DFT results

HSE06-D3(BJ)//r2SCAN+rVV10 predicts that the reaction O-H* + Hf(NMe2)4 → O-Hf(NMe2)3* + HNMe2 (Hf(NMe2)4 = tetrakis(dimethylamido)hafnium) at a full inhibitor layer of aniline (bound by aniline + OH* → C6H6N* + H2O; 4.3 per nm²) on amorphous InGaZnO<sub>4</sub> surface with an OH density of 6.9 nm⁻² (1.16 nm² cell) (remark: not checked against measurements; a higher saddle may lie on the way; its electronic state is in doubt; may be too low, as electrons probably enter the slab's coarsely sampled conduction band; one patch of a glass that a learned potential made; the slab has a lower form) has an energy of the transition state with respect to the separated reactants of 3.46 eV, a reaction barrier from the adsorbed state of 4.32 eV and a TS energy on the inhibited surface relative to that on the uninhibited surface, each at its best site of 5.42 eV.
rev-vdW-DF2//r2SCAN+rVV10 gives the reaction O-H* + HfCl4 → O-HfCl3* + HCl on (0001) facet of hexagonal La<sub>2</sub>O<sub>3</sub> bearing 10.0 hydroxyl (OH) groups per square nanometer (1.20 nm² cell) (remark: r2SCAN+rVV10 missed its lab check on barriers; a higher saddle may lie on the way; other bonds change too; the saddle may be that of another motion; the slab has a lower form; the surface has many forms, and lower ones may exist) an energy of the transition state with respect to the separated reactants of -2.09 eV.
rev-vdW-DF2//r2SCAN+rVV10 gives the reaction [C5H7O2]* + Hf(OtBu)4 → OtBu* + [C5H7O2]Hf(OtBu)3* (Hf(OtBu)4 = tetrakis(tert-butoxo)hafnium) at a full inhibitor layer of acetylacetone (enol) (bound by Hacac + OH* → C5H7O2* + H2O; 3.3 per nm²) on amorphous HfO<sub>2</sub> surface with an OH density of 6.7 nm⁻² (1.19 nm² cell) (remark: not checked against measurements; a higher saddle may lie on the way; an unconfirmed saddle; one patch of a glass that a learned potential made) an energy of the transition state with respect to the separated reactants of 2.75 eV.
HSE06-D3(BJ)//r2SCAN+rVV10 predicts that the reaction N-H* + Ru(PhEt)(Et-chd) → N-Ru(Et-chd)(PhEt·H)* (Ru(PhEt)(Et-chd) = (1-ethyl-1,4-cyclohexadiene)(ethylbenzene)ruthenium) at a full inhibitor layer of acetylacetone (enol) (bound by Hacac + NH2* → C5H7O2* + NH3; 3.4 per nm²), less one molecule per cell, on amorphous Si<sub>3</sub>N<sub>4</sub>, surface groups: 4.3 NH<sub>2</sub>/nm² + 4.3 NH/nm² (1.16 nm² cell) (remark: not checked against measurements; a higher saddle may lie on the way; its edge-sharing tetrahedra may be unusually reactive; one patch of a glass that a learned potential made; the slab has a lower form) has an energy of the transition state with respect to the separated reactants of 2.29 eV, a reaction barrier from the adsorbed state of 3.13 eV and a TS energy on the inhibited surface relative to that on the uninhibited surface, each at its best site of 1.32 eV.
optB88-vdW//r2SCAN+rVV10 gives the reaction MoCl5 → MoCl4* + Cl* at a full inhibitor layer of 1-octanethiol (bound by OctSH + OH* → C8H17S* + H2O; 4.5 per nm²), less one molecule per cell, on amorphous Al<sub>2</sub>O<sub>3</sub> surface with an OH density of 7.2 nm⁻² (1.11 nm² cell) (remark: not checked against measurements; from a constrained structure, not a true saddle; one patch of a glass that a learned potential made; the slab has a lower form) an energy of the transition state with respect to the separated reactants of 0.13 eV, a reaction barrier from the adsorbed state of 1.45 eV and a TS energy on the inhibited surface relative to that on the uninhibited surface, each at its best site of 1.71 eV.
r2SCAN+rVV10 predicts that the reaction [C6H5N]H* + Ru(EtCp)2 → [C6H5N]Ru(EtCp)* + EtCpH (Ru(EtCp)2 = bis(ethylcyclopentadienyl)ruthenium) at a full inhibitor layer of aniline (bound by aniline → C6H6N* + ½ H2; 2.0 per nm²) on bare Co(0001) (1.47 nm² cell) (remark: not checked against measurements) has an energy of the transition state with respect to the separated reactants of 1.79 eV, a reaction barrier from the adsorbed state of 2.66 eV, an energy change of reaction from isolated reactants to adsorbed products of 1.77 eV and an overall reaction energy, separated reactants to separated products of 0.43 eV.
r2SCAN+rVV10 predicts that the reaction HfCl4 → HfCl3* + Cl* at a full inhibitor layer of butanoic acid (bound by nPrCOOH → C4H7O* + O* + ½ H2; 4.0 per nm²), less one molecule per cell, on bare W(110) surface (1.48 nm² cell) (remark: not checked against measurements; from a constrained structure, not a true saddle; the inhibitors move aside, over an unknown barrier) has an energy of the transition state with respect to the separated reactants of -2.44 eV and a TS energy on the inhibited surface relative to that on the uninhibited surface, each at its best site of 0.58 eV.
optB88-vdW//r2SCAN+rVV10 gives the reaction [C4H7O]* + Mo(NtBu)2(NMe2)2 → NMe2* + [C4H7O]Mo(NtBu)2(NMe2)* (Mo(NtBu)2(NMe2)2 = bis(tert-butylimido)bis(dimethylamido)molybdenum) at a full inhibitor layer of butanal (bound by butanal → C4H7O* + ½ H2; 5.9 per nm²), less one molecule per cell, on bare Mo(110) (1.54 nm² cell) (remark: not checked against measurements; from a constrained structure, not a true saddle) an energy of the transition state with respect to the separated reactants of 4.52 eV and a reaction barrier from the adsorbed state of 5.53 eV.
ωB97M-V//r2SCAN+rVV10 predicts that the reaction O-H* + HfCl4 → O-HfCl3* + HCl at a full inhibitor layer of bis(dimethylamino)dimethylsilane (bound by SiMe2(NMe2)2 + H* → SiC4H12N* + C2H7N; 2.1 per nm²) on amorphous SiO2 with 4.1 OH per nm² (1.45 nm² cell) (remark: not checked against measurements; one patch of a glass that a learned potential made; the slab has a lower form; the top may be a constrained point on the way into the layer) has an energy of the transition state with respect to the separated reactants of -0.77 eV and a TS energy on the inhibited surface relative to that on the uninhibited surface, each at its best site of -0.06 eV.
r2SCAN+rVV10 predicts that the reaction Ru(tmm)(CO)3 → C7H5O3Ru* + H* (by C-H scission; Ru(tmm)(CO)3 = tricarbonyl(trimethylenemethane)ruthenium) at a full inhibitor layer of 2,2,6,6-tetramethyl-3,5-heptanedione (enol) (bound by Hthd → C11H19O2* + ½ H2; 1.9 per nm²) on bare Ru(0001) surface (1.57 nm² cell) (remark: not checked against measurements; an unconfirmed saddle; the inhibitors move aside, over an unknown barrier; the top may be a constrained point on the way into the layer) has an energy of the transition state with respect to the separated reactants of 1.65 eV, a reaction barrier from the adsorbed state of 2.25 eV and a TS energy on the inhibited surface relative to that on the uninhibited surface, each at its best site of 5.28 eV.
rev-vdW-DF2//r2SCAN+rVV10 gives the reaction O-H* + HfCpCl3 → O-HfCl3* + CpH (HfCpCl3 = trichloro(cyclopentadienyl)hafnium) on hydroxylated monoclinic ZrO2(-111), with 4.5 bridging OH per nm² (1.33 nm² cell) (remark: r2SCAN+rVV10 missed its lab check on barriers; a higher saddle may lie on the way) an energy of the transition state with respect to the separated reactants of -1.48 eV.
r2SCAN+rVV10 gives the reaction [C6H3N3]H* + RuO4 → [C6H3N3]ORuO2(OH)* at a full inhibitor layer of benzotriazole (bound by benzotriazole → C6H4N3* + ½ H2; 5.0 per nm²) on TiN (100), bare (1.78 nm² cell) (remark: not checked against measurements; from a constrained structure, not a true saddle; the true top may be higher) an energy of the transition state with respect to the separated reactants of -0.09 eV.
r2SCAN on r2SCAN+rVV10 geometries gives the reaction Si-C + H2O → Si-OH + H-C of one molecule with one Si-C bond in a-SiCN:H (39 at.% H, Si<sub>36</sub>N<sub>22</sub>C<sub>28</sub>H<sub>54</sub>) (at one 1.89 Å bond picked for a low product, with the attacked Si bonded to 1 H, 1 N and 2 C, and the leaving C to 1 H and 3 Si at angles of 90°, 110° and 146° to the bond) (remark: barely checked against measurements; the glass is a bond-switching model; probably about 0.2 eV too low, to judge by coupled cluster on molecules) a reaction barrier measured from the free molecule and the empty glass of 1.51 eV and an activation barrier ΔE‡ referenced to the molecule's most stable precursor state at the bond of 1.78 eV.
r2SCAN+rVV10 predicts that the reaction Si-OH + H2O → Si-OH + H2O of one molecule with one Si-OH bond in amorphous SiO<sub>2</sub> network averaging 1/6 OH group per Si atom (model stoichiometry Si<sub>36</sub>O<sub>75</sub>H<sub>6</sub>) (at one 1.61 Å bond picked for a low transition state, with the attacked Si bonded to 4 O, and the leaving O to 1 H and 1 Si at an angle of 120° to the bond) (remark: barely checked against measurements; the glass is a bond-switching model; probably about 0.2 eV too low, to judge by coupled cluster on molecules) has a reaction barrier measured from the free molecule and the empty glass of 0.61 eV and an activation barrier ΔE‡ referenced to the molecule's most stable precursor state at the bond of 1.45 eV.
PBE0-D3(BJ) on r2SCAN+rVV10 geometries predicts that the reaction B-O + NH3 → B-NH2 + H-O of one molecule with one B-O bond in borophosphosilicate glass (Si<sub>28</sub>B<sub>6</sub>P<sub>4</sub>O<sub>75</sub>, B:P:Si = 3:2:14) (at one 1.37 Å bond picked as typical, with the attacked B bonded to 3 O, and the leaving O to 1 B and 1 Si at an angle of 138° to the bond) (remark: barely checked against measurements; the glass is a bond-switching model; probably about 0.2 eV too low, to judge by coupled cluster on molecules) has a reaction barrier measured from the free molecule and the empty glass of 0.97 eV and an activation barrier ΔE‡ referenced to the molecule's most stable precursor state at the bond of 1.70 eV.
rev-vdW-DF2//r2SCAN+rVV10 predicts that the reaction [C2H3O2]* + HfCl4 → Cl* + [C2H3O2]HfCl3* at a full inhibitor layer of acetic acid (bound by AcOH → C2H3O2* + ½ H2; 6.7 per nm²) on bare Cu(111) (1.48 nm² cell) (remark: not checked against measurements) has an energy of the transition state with respect to the separated reactants of -0.19 eV, a reaction barrier from the adsorbed state of 0.57 eV and an energy change of reaction from isolated reactants to adsorbed products of -0.98 eV.